First-principles data

Q: What does PBE give for TiAl$_4$C$_4$ (P$\bar{3}$m1, no. 164) (+2% [1$\bar{1}$00] uniaxial strain)?
A: The density of states within about 0.4 eV of the Fermi energy is 0.147 states/eV per atom, the energy difference ΔE with respect to the unstrained lattice is 3.636 meV atom⁻¹ and the σ$_{uniaxial}$ (tensile > 0) is 5.400 GPa.

Task: estimate the r²SCAN result for TiNbSe$_4$ (Pmn2$_1$, no. 31) (remark: doubtful).
Answer: density of states within about 0.4 eV of the Fermi energy 0.503 states/eV per atom

Q: What does LDA give for TaMo3S8 (P-6m2)?
A: The density of states within about 0.4 eV of the Fermi energy is 0.174 states/eV per atom.

Task: estimate the PBE+D3(BJ) result for ordered SnS$_{0.75}$Se$_{1.25}$ (P3m1, no. 156) (at the lattice parameters of Mo$_4$S$_3$Se$_5$).
Answer: density of states within about 0.4 eV of the Fermi energy 0.601 states/eV per atom

Q: What does TPSS give for Ti$_5$S$_8$ (C2/m, no. 12) (biaxial ε$_∥$ = +2.4%, (001) plane)?
A: The density of states within about 0.4 eV of the Fermi energy is 0.608 states/eV per atom.

Task: estimate the LDA result for NiSe2 (Pa-3) (-3% biaxial strain in the (111) plane).
Answer: density of states within about 0.4 eV of the Fermi energy 0.574 states/eV per atom

Q: What does PBEsol give for IrCoV$_2$Si$_8$ (R3m, no. 160)?
A: The density of states within about 0.4 eV of the Fermi energy is 0.475 states/eV per atom.

Task: estimate the GFN1-xTB (tight binding) result for AlB$_5$P$_6$ (Amm2, no. 38).
Answer: density of states within about 0.4 eV of the Fermi energy 0.101 states/eV per atom

Task: estimate the LAK result for Ni$_2$PtFe (Pmm2, no. 25).
Answer: density of states within about 0.4 eV of the Fermi energy 0.525 states/eV per atom, spin polarization near E$_F$ -52.21 % and largest local magnetic moment (spin contribution) 3.428 Bohr magnetons

Task: estimate the PBEsol result for VNaPO$_5$ (C2/c, no. 15) (spin-paired calculation).
Answer: density of states within about 0.4 eV of the Fermi energy 0.476 states/eV per atom and energy relative to the ferromagnetically initialized configuration 207.0 meV per V atom

Task: estimate the PBE result for Zr$_3$CN$_2$ (C2/m, no. 12) (+1.8% [001]/[010] shear strain).
Answer: density of states within about 0.4 eV of the Fermi energy 0.292 states/eV per atom, energy difference ΔE with respect to the unstrained lattice 2.024 meV atom⁻¹ and tangential stress 2.834 GPa

Q: What does GFN1-xTB (tight binding) give for ordered Sn$_{0.25}$Si$_{1.25}$Ge$_{0.5}$C (P3m1, no. 156) (biaxial ε$_∥$ = +1%, (10$\bar{1}$0) plane)?
A: The density of states within about 0.4 eV of the Fermi energy is 0.102 states/eV per atom, the energy difference ΔE with respect to the unstrained lattice is 2.556 meV atom⁻¹ and the avg. in-plane stress (+ = tension) is 2.519 GPa.

Task: estimate the PBE+D3 result for GaTlMg$_{10}$ (C2, no. 5).
Answer: density of states within about 0.4 eV of the Fermi energy 0.395 states/eV per atom

Q: What does PBEsol give for PtNi7Si4 (Pmm2)?
A: The density of states within about 0.4 eV of the Fermi energy is 0.524 states/eV per atom.

Q: What does PBE give for Sn3SiS8 (Pmmm)?
A: The density of states within about 0.4 eV of the Fermi energy is 0.150 states/eV per atom.

Q: What does PBE give for HgCd$_5$Te$_6$ (C2/m, no. 12) (at 3 GPa) (remark: doubtful)?
A: The density of states within about 0.4 eV of the Fermi energy is 0.280 states/eV per atom.

Q: What does vdW-DF-C09 give for MoSnS$_4$ (P2$_1$/m, no. 11)?
A: The density of states within about 0.4 eV of the Fermi energy is 0.265 states/eV per atom.

Q: What does PBE give for α-pentatantalum trisilicide (I4/mcm, no. 140)?
A: The density of states within about 0.4 eV of the Fermi energy is 0.374 states/eV per atom.

Task: estimate the PBEsol result for MnFeNaO$_4$ (Imma, no. 74) (+1.5% strain along the [001] axis, no transverse cell relaxation).
Answer: density of states within about 0.4 eV of the Fermi energy 0.338 states/eV per atom, spin polarization near E$_F$ -10.71 % and largest local magnetic moment (spin contribution) 3.841 Bohr magnetons

Q: What does rSCAN give for ordered NbTi$_3$Si$_{3.5}$Ge$_{0.5}$ (Pmmm, no. 47) (at 2 GPa)?
A: The density of states within about 0.4 eV of the Fermi energy is 0.549 states/eV per atom.

Task: estimate the LDA result for Al$_2$NAs (P3m1, no. 156) (at the lattice parameters of Al$_2$NP).
Answer: density of states within about 0.4 eV of the Fermi energy 0.228 states/eV per atom

Q: What does WC give for Nb$_2$HfPb$_3$O$_9$ (Cmmm, no. 65) (biaxial ε$_∥$ = -1%, (001) plane)?
A: The density of states within about 0.4 eV of the Fermi energy is 0.309 states/eV per atom, the energy difference ΔE with respect to the unstrained lattice is 3.292 meV atom⁻¹ and the avg. in-plane stress (+ = tension) is -4.102 GPa.

Q: What does PBEsol give for ordered Sn$_{0.5}$Si$_{2.5}$Ge$_2$C (Cm, no. 8) (+1.6% [100] uniaxial strain)?
A: The density of states within about 0.4 eV of the Fermi energy is 0.077 states/eV per atom.

Task: estimate the r²SCAN result for TlCu$_2$LaBa$_2$O$_7$ (Pmm2, no. 25) (+0.5% [001] uniaxial strain) (remark: doubtful).
Answer: density of states within about 0.4 eV of the Fermi energy 0.134 states/eV per atom